Simulation summary

interstitial As at the Σ7 (321)[-111] symmetric tilt grain boundary in diamond-cubic Si (most stable interstitial site, charge 0, one solute atom per 1.66 nm²) was studied in DFT (r2SCAN) (remark: not checked against measurements), where its energy of the segregated solute minus that of the solute on an interstitial site in bulk Si equals -3.53 eV. a (Ga2Al)≡N• dangling bond near the SiO₂/polar Al₀.₂₅Ga₀.₇₅N interfaces (1.1 Å into the Al0.25Ga0.75N from interface 2, the N face, (000-1), of Al0.25Ga0.75N against SiO2) was studied in hybrid DFT (HSE06) (remark: one site in one model; this method missed its lab check), where its isotropic 14N hyperfine parameter at the most spin-polarized atom in charge state 0 equals 33.3 MHz. Within HSE06 on r2SCAN geometries, an O atom (bonded to 1 In and 2 Zn at 1.90 to 1.99 Å) in amorphous In-Ga-Zn oxide (In:Ga:Zn = 3:1:2) (defect-free, quenched sample 7) (remark: such values missed their lab check; a learned potential made the glass) is found to have a ¹⁷O quadrupolar coupling constant C_Q of 3.91 MHz. An O atom (bonded to 3 In and 1 Ga; 3.74 Å from the defect) at an O vacancy holding one H (charge -1; as H on metal; the missing O was bonded to 2 In and 2 Zn; nearest metals Zn at 1.8 Å, Zn at 1.9 Å, In at 2.1 Å, In at 2.5 Å and Zn at 3.6 Å) in amorphous In-Ga-Zn oxide (In:Ga:Zn = 4:2:3) was studied in LAK on r2SCAN geometries (remark: such values missed their lab check; a learned potential made the glass; it may ionize in a larger cell; metals trap two of the electrons, and in HSE06 such forms are almost never as stable as charge +1), where its ¹⁷O quadrupolar coupling constant C_Q equals 1.73 MHz. Within ωB97M-V//ωB97X-D3(BJ), the gas-phase dissociation NEtMe2⁺ → CH3N(CH2)CH2CH3⁺ + H (parent molecule: ethyldimethylamine) (remark: not checked against measurements) is found to have a ΔE of dissociation at 0 K of 1.66 eV. The mean line of the regular Si atoms inside the amorphous SiO2 in a stack of SiO2 on Si(001) (model 4) was studied in r2SCAN ΔSCF on HSE06 geometries (remark: one small model of the interface; the frozen core made Si's shifts 12% too large in test molecules; includes this model's interface dipole), where its Si 2p CLS vs. mean BE inside the Si equals 4.19 eV. The reaction [C5HF6O2]* + Mo(CO)6 → [C5HF6O2]Mo(CO)5* + CO at a full inhibitor layer of hexafluoroacetylacetone (enol) (bound by Hhfac + NH2* → C5HO2F6* + NH3; 1.7 per nm²), less one molecule per cell, on a-Si₃N₄ with an areal density of 4.3 per nm² for NH₂ and 4.3 per nm² for NH (1.16 nm² cell, gas at 10 Pa) was studied in transition-state theory on optB88-vdW//r2SCAN+rVV10 (remark: not checked against measurements; its edge-sharing tetrahedra may be unusually reactive; one patch of a glass that a learned potential made; the slab has a lower form; with estimated vibrations), where its Arrhenius activation energy for reaction from the adsorbed state (250 °C) equals 1.47 eV, its lg(k/s⁻¹) for the reaction starting from the adsorbed state, 250 °C equals -1.2, its log10 of the back-reaction rate constant in s⁻¹ at 250 °C equals 8.2, its 250 °C desorption rate constant of the gaseous product, as log10(k/s⁻¹) equals 12.7 and its log10 of the reactive sticking coefficient at 250 °C equals -10.1. A C atom (in CO; bonded to O, and to 3 Mo of the surface) of reacted COS (split into CO (on Mo) and S (on Mo)) on pristine Mo(110) (coverage 0.89 per nm²) was studied in r2SCAN+rVV10 (remark: other products may be lower), where its bond distance R(C–O) equals 1.24 Å, its distance from C to the nearest surface Mo atom equals 1.99 Å, its largest C(adsorbate)–Mo(surface) bond distance equals 2.70 Å and its vertical position with respect to the top non-H surface atom prior to adsorption equals 1.5 Å. Within optB88-vdW//rev-vdW-DF2, O₃* → O₂* + O* on Ni(111) (remark: the same calculation in rev-vdW-DF2 missed its lab check; it probably has a faster way to split; no saddle, as the path falls straight to the products) is found to have a maximum energy along the proposed reaction path, relative to the gas-phase reactant of -2.58 eV. Within harmonic transition-state theory on optB88-vdW//rev-vdW-DF2, the dissociation of adsorbed SiHCl₂ into adsorbed SiCl₂ and H on the Co/Si-terminated CoSi(100) surface (remark: the same calculation in rev-vdW-DF2 missed its lab check on barriers) is found to have a log10 kf(200 °C) in s⁻¹ of 10.8, a log10 kf(300 °C) in s⁻¹ of 11.3 and a log10 kf(400 °C) in s⁻¹ of 11.7. 2H-WS2 (P63/mmc) with Cl on 6.25% of the S sites (2.3×10²¹ cm⁻³) (bulk layered crystal, periodic array of neutral dopants, at the undoped r2SCAN+rVV10 lattice, no spin-orbit coupling) was studied in HSE06 on r2SCAN+rVV10 geometries (remark: not checked against measurements), where its calculated undoped band-gap energy Eg0 equals 1.576 eV. gaseous SbHEt (name: ethylhydridoantimony) was studied in ωB97M-V//ωB97X-D3(BJ) (remark: not checked against measurements), where its adiabatic ionisation energy equals 7.70 eV. A Cl atom (bonded to Si; Cl-Si 2.21 Å; one of 2 alike) of intact adsorbed Si2Cl6 on amorphous Al₂O₃ surface at a coverage of 7.2 OH per nm² (coverage 0.90 per nm²) was studied in HSE06 ΔSCF on r2SCAN+rVV10 geometries (remark: not checked against measurements; one small patch, and a learned potential made the glass; the surface is metastable, as it has a lower form; a bond of the surface opens), where its Cl 2p3/2 XPS chemical shift referenced to the Cl atom bonded to Si in the free Si₂Cl₆ molecule equals -2.66 eV. Within LAK on r2SCAN geometries, a Ga atom (bonded to 5 O; 3.69 Å from the defect) at an O vacancy holding one H (charge +1; as H on metal; the missing O was bonded to 1 In and 3 Ga; nearest metals Ga at 2.0 Å, In at 2.3 Å, Ga at 2.4 Å, Ga at 2.9 Å and In at 3.6 Å) in amorphous In-Ga mixed oxide with a molar In-to-Ga ratio of 1:5 (remark: such values missed their lab check; a learned potential made the glass) is found to have a C_Q (e²qQ/h) of ⁷¹Ga of -19.9 MHz. a Ga dangling bond back-bonded to three As atoms near the HfO₂/GaAs(110) interface (1.0 Å into the GaAs from interface 1, the upper (110) face of GaAs against HfO2, total charge 0, reaction: Ga• + H2 → Ga-H + H) was studied in r2SCAN + transition-state theory with a kT/h prefactor (remark: one path at one site in one model; the H2 is bound to the site; the released atom ends up bonded, not free; the products have a lower arrangement; not checked against measurements), where its log10(k_rev/s⁻¹) with zero-point energy correction at 125 °C equals 8.7 and its log10(k_rev/s⁻¹) with zero-point energy correction at 400 °C equals 10.7. CaZnSn (P6₃/mmc, hexagonal) (r2SCAN structure) was studied in DFT (PBEsol), where its ⟨vF⟩ equals 6.39 ×10⁵ m/s. the fcc Cu(111) / hcp Ru(0001) junction (the lowest in energy of 3 small samples, listed from the bottom up, matched at 13:12 surface cells, strained by up to 1.4%, each crystal's close-packed rows turned from the last one's by 16°, with about 25% of the atoms exchanged at random between the two interfacial planes) was studied in r2SCAN + Landauer transport (remark: this method missed its lab check on sharp joins of pure metals; the mixing is imposed, and needn't be stable), where its ASR (area-specific resistance) equals 0.808 fΩ m², its mean electron reflection probability for incidence from the lower Cu equals 41.8 %, its average electron reflection coefficient, incident from the top Ru equals 62.6 % and its specific Landauer conductance (per unit area) equals 0.6463 ×10¹⁵ S/m². Within PBEsol ΔSCF on r2SCAN+rVV10 geometries, a surface Ga atom (bonded to 4 N; 0.8 Å below the surface's top heavy atom; one of 6 alike) of clean GaN(101̄0) (remark: its lab check passed, but had no case like this) is found to have a ΔBE(Ga 2p3/2) vs. the substrate peak of -0.31 eV. Within r2SCAN-D4//ωB97X-D3(BJ), dissociative electron attachment to gas-phase CuCl yielding Cl⁻ and Cu (remark: not checked against measurements) is found to have a minimum energy thermochemically required for the reaction at 0 K of 0.19 eV. Within DFT-LDA, HfO₂:Ti (Pca2₁, Ti on 6.25% of cation sites) ((111) film at -3% biaxial strain, one quasi-random Hf30Ti2O64 cell, uniform polarization reversal through the tetragonal structure) (remark: not checked against measurements) is found to have a switching barrier Eb of 47.8 meV per formula unit, a relative energy of the reversed state (initial state = 0, dopants not redistributed) of -3.0 meV per formula unit and a c-axis spontaneous polarization, half the polarization change on switching of 63.4 μC/cm². Within DFT (PBEsol), rutile TiO2 with 1 Zr for Ti in 8 formula units ((101) film clamped to the lattice of SnO2, space group P1, the ideal rutile cell's axes, single domain at 0 K and fixed strain) (remark: the same calculation in r2SCAN+rVV10 missed its lab check; for one orientation of the dopants; the cell is polar, so this may be a frozen ferroelectric's response; undoped rutile TiO2 comes out much too soft) is found to have a smallest principal static dielectric constant εs,min of 51.5, a middle principal value of the diagonalised static permittivity tensor of 96.4 and a largest principal static dielectric constant of 170. Within r2SCAN+rVV10, the reaction PH3(g) → PH2* + H* (dissociative adsorption) at the two atoms of one dimer (bare Si and bare Si) on clean silicon (001) 2×1 surface with one antimony atom in the nearest like top-layer site not bonded to the site (2.36 nm² cell) (remark: not checked against measurements) is found to have a reaction energy from separated reactants to product of -2.44 eV. The reaction O-H* + HfCp2Me2 → O-Hf(C5H5)Me2* + CpH (HfCp2Me2 = bis(cyclopentadienyl)dimethylhafnium) at a full inhibitor layer of trimethoxy(propyl)silane (bound by Si(nPr)(OMe)3 + H* → SiC5H13O2* + CH4O; 2.5 per nm²), less one molecule per cell, on a-HfO₂ with a surface OH coverage of 6.7 per nm² (1.19 nm² cell, gas at 10 Pa) was studied in transition-state theory on r2SCAN+rVV10 (remark: not checked against measurements; from a constrained structure, not a true saddle; one patch of a glass that a learned potential made; with estimated vibrations), where its log10 of the net rate per site in s⁻¹ at 150 °C, ignoring competing reactions equals -25.5, its log10 of the net rate per site in s⁻¹ at 250 °C, ignoring competing reactions equals -21.1 and its log10 of the net rate per site in s⁻¹ at 350 °C, ignoring competing reactions equals -18.2. Within rev-vdW-DF2, NbCp2 adsorbed on Si-terminated NbSi2(10-12) is found to have an intramolecular Nb–H bond length of the adsorbed species of 2.21 Å. BaTiO₃ in its perovskite form ((110) film at -2% biaxial strain, space group Amm2, pseudocubic axes a ≤ b) was studied in PBEsol on r2SCAN+rVV10 geometries (remark: this method missed its lab check), where its aa component of the electronic dielectric tensor equals 5.97, its ε∞ along b equals 5.97 and its c-axis electronic dielectric constant equals 6.40. Within DFT (r2SCAN), tetragonal (P42/nmc) HfO2 with La on 12.5% of the cation sites, Ti on 6.25% of the cation sites and compensating vacancies on 3.12% of the O sites (stress-free, one quasi-random Hf26La4Ti2O62 cell) (remark: the same calculation in r2SCAN+rVV10 missed its lab check; the polar phase is strongly distorted; the tetragonal cell is distorted, and is tetragonal only on average) is found to have an E − E_Pca2_1 of -16.3 meV per formula unit. hydrogen interstitial near the heterointerface of an amorphous Al₂O₃ film on amorphous InGa₃Zn₂O₈ (1.3 Å into the amorphous InGa3Zn2O8 from interface 2, bonded to 1 O at charge +1, bonded to 1 Ga + 1 In at charge -1, Fermi level at the VBM of amorphous InGa3Zn2O8, against H2 molecules) was studied in hybrid DFT (HSE06) (remark: one site in one model; not converged with the cell's size; its depth differs with its charge; not checked against measurements), where its E_form(q = -1) equals 4.44 eV. a shorted parallel-plate capacitor made of (0001)-oriented WZ Ga₀.₆₇Sc₀.₃₃N and (111)-oriented, nitrogen-terminated TaN electrodes (8 cation planes thick, ordered alloy with zigzag chains of the rarer cation, rock-salt TaN strained to fit the film, abrupt single-domain model) was studied in r2SCAN+rVV10 (remark: this method missed its lab check; the electrode is strained by up to 6.5%; an electrode reconstructed; includes any change in the interface's bonding), where its n-type SBH difference between polarization states (away from minus toward the electrode) equals 0.32 eV, its Φn(P away from electrode) − Φn(P toward electrode), scaled to a thick film equals 0.32 eV and its screening length λ_eff equals 0.012 Å. O-deficient site (V_O) with added F close to the a-SiO₂/a-InGaZnO₄ interface (5.6 Å into the amorphous SiO2 from interface 1) was studied in DFT (r2SCAN) (remark: one site in one model; includes a wider rearrangement of the stack; not checked against measurements), where its Eb(F) referenced to F interstitial 3.8 Å inside a-SiO₂, bound > 0, EF = EV of a-InGaZnO₄ equals 3.20 eV. Within r2SCAN+rVV10, the reaction Si-Si + HF → Si-F + H-Si of one molecule with one Si-Si bond in H₁₂Si₁₀₈ model of a-Si:H with 10% H (at one 2.43 Å bond picked for a low product, with the attacked Si bonded to 4 Si, and the leaving Si to 4 Si at angles of 62°, 91° and 119° to the bond, at the transition state) (remark: a learned potential made the glass; other bonds change too; the highest of 2 saddles) is found to have an imaginary vibrational frequency with the remaining glass atoms frozen of 511 cm⁻¹, an internuclear distance r(Si–Si), attacked atom to leaving atom of 2.54 Å, a Si···F separation of the attacked centre and the guest molecule's F of 2.90 Å, a separation between the incoming molecule's F and the transferred H of 1.21 Å and a d(Si_leaving–H_transferred) of 3.22 Å. fluorite-type PtGa₂ ((110) top surface, current along [1-10], single crystal with fully diffuse surfaces) was studied in r2SCAN + a Boltzmann size-effect model (remark: not checked against measurements; its bulk resistivity comes from a calculation that missed its lab check), where its thin-film resistivity at 295 K and 5 nm thickness equals 15.7 μΩ cm, its thin-film resistivity at 295 K and 10 nm thickness equals 13.3 μΩ cm and its thin-film resistivity at 295 K and 20 nm thickness equals 12.0 μΩ cm. Within PBE0-D3(BJ)//ωB97X-D3(BJ), the gas-phase dissociative ionization e⁻ + TaCl4(StBu) → TaCl3(StBu) + Cl⁺ + 2 e⁻ (remark: not checked against measurements) is found to have a minimum energy thermochemically required for the reaction at 0 K of 16.45 eV.